Calculated properties

monoclinic Ga2O3, substitutional Pd on the Ga site, charge -1, spin 1, on the Ga site with 6 O at a mean 2.00 Å, about Cs symmetry, nucleus: Pd with 6 O at 2.12 to 2.24 Å, part of the defect and with the most spin by DD-PBE0 on HSE06 geometries (remark: transition-metal guests' couplings missed their lab check; the orbital term is left out, and may be large) -> Fermi contact hyperfine coupling of ¹⁰⁵Pd 106 MHz, anisotropic hyperfine parameter b for ¹⁰⁵Pd (A∥ = a + 2b) 3.41 MHz